Simulation summary

r2SCAN+rVV10 gives lucabindiite (KAs4O6Cl) (remark: without LO-TO splitting) a highest zone-center phonon frequency of 820 cm-1.